With r²SCAN+rVV10, we obtain for a MgBr2/HfS2 van der Waals heterostructure an interlayer binding energy per unit area of 11.0 meV/Å², an interface spacing of 3.44 Å and an interfacial dipole shift of -0.0792 eV. With r²SCAN+rVV10, we obtain for the C40 NbGe2(0001)/orthorhombic RuGa2(001) interface, lattice match 2 (remark: this method failed a lab check: work of separation) a work per unit area to separate the interface into two free surfaces of 3.85 J/m². With r²SCAN+rVV10 with HSE06 band edges, we obtain for a film of cubic NbRuSb(110) on cubic CdF2(110) a VBO (film − the substrate) of 4.60 eV and a CBO (film − the substrate) of 0.369 eV. With r²SCAN+rVV10 with HSE06 band edges, we obtain for a film of hexagonal MoSe2(0001) on trigonal La2O3(0001) a VBO (film − the substrate) of 0.905 eV and a CBO (film − the substrate) of -2.97 eV. With HSE06 with r²SCAN's spin-orbit shift, we obtain for a GaS/WSi2N4 van der Waals heterostructure a theoretical band gap of the bottom layer of 2.73 eV and a theoretical band gap of the top layer of 3.30 eV. Calculations on a Cu2WS4/WSeS van der Waals heterostructure with r²SCAN+rVV10 yield an interlayer binding energy per unit area of 14.4 meV/Å², an interface spacing of 3.29 Å and an interfacial dipole shift of 0.0105 eV. With a dielectric-dependent hybrid with spin–orbit coupling, we obtain for β-AlGaO3/β-Ga2O3 on β-AlGaO3(001) (remark: this method failed a lab check: barrier for holes) a VBO (first layer − the second layer) of -0.0990 eV. Calculations on LaSr in contact with a-Al2O3 with r²SCAN (remark: a learned potential made the glass) yield a metal work function after separation from the dielectric of 2.54 eV.